crystal & symmetry & case & functional & remark & density of states within about 0.4 eV of the Fermi level [states/eV per atom] \\
\hline
TaNbC2 (tantalum niobium carbide) & P4/nmm & - & r²SCAN & - & 0.323 \\
NiAs-type AlAs & - & Te substitutional on As, 1 in 18 & OFR2 & doubtful & 0.151 \\
HfMoN2 (hafnium molybdenum nitride) & P312 & W substitutional on Mo (site 1 of 3), 1 in 9 & r²SCAN-L & - & 0.332 \\
YGeS & I4/mmm & In substitutional on Ge, 1 in 10 & HISS & - & 0.263 \\
ScZrS3 (scandium zirconium sulfide) & P-6c2 & - & SCAN & - & 0.255 \\
Sn3Ge4 (tin germanide) & P-1 & Tl substitutional on Sn (site 3 of 3), 1 in 12 & GGA-PBEsol & - & 0.138 \\
Ni5Sb2 (nickel antimonide) & P-1 & Au substitutional on Ni (site 3 of 4), 1 in 20 & HSE & doubtful: the cells may differ in a second way, such as a distortion that only some of them made, so their differences needn't come from the stated change & 0.465 \\
CsCl-type RhAl & - & Li substitutional on Al, 1 in 16 & GGA-PBEsol & - & 0.196 \\
ScZn2 & P63/mmc & - & r²SCAN+rVV10 & - & 0.736 \\
TiNbRu6 intermetallic & P4/mmm & neutral Ru-on-Nb antisite, 32-atom cell & r²SCAN & - & 1.111 \\
TaNb2WS8 & R3m & Br substituting for S (site 5 of 8), 1 in 24 & optB88-vdW & - & 0.513 \\
SnGe3 (tin germanide) & R-3m & Al substitutional on Ge (site 3 of 3), 4.17% Al & GGA-PBEsol & - & 0.132 \\